DFT results

We ran r2SCAN meta-GGA on monoclinic HgZnCd2SSe3 [Cm] and found that its me* is 0.08 m_0.

When rhombohedral YSbO3 [R3m] is calculated with r2SCAN meta-GGA, the me* is 0.67 m_0.

When orthorhombic MgLaNO [Pmc21] is calculated with vdW-DF3-opt2, the me* is 0.33 m_0.

We ran GGA-PBEsol on CuAu-ordered CuGaS2 [P-4m2] and found that its me* is 0.12 m_0. When CuGaS2 (I-42d) is measured, the electron mass is 0.13 m_e (phase-shift-difference).

We ran r2SCAN meta-GGA on trigonal Li3YP2 [P-3m1] and found that its me* is 0.33 m_0.

When monoclinic Rb2PbCd2S4 [C2/m] is calculated with r2SCAN meta-GGA, the me* is 0.53 m_0.

When LiMn2IO6 [R3] is calculated with r2SCAN meta-GGA (remark: doubtful), the me* is 2.10 m_0.

When rhombohedral Bi2ScAlO6 [R3] is calculated with r2SCAN meta-GGA, the me* is 0.53 m_0.

When Cd4SbAsCl2 [I-4] is calculated with v2-sregTM, the me* is 0.11 m_0.

We ran r2SCAN meta-GGA on monoclinic Cs3TlIn2O6 [C2/m] and found that its me* is 0.33 m_0.

When rhombohedral Ag2SrCdCl6 [R3] is calculated with GGA-PBEsol, the me* is 0.34 m_0.

We ran r2SCAN+D3(BJ) on trigonal MgZn3Se2Te2 [P3m1] and found that its me* is 0.15 m_0.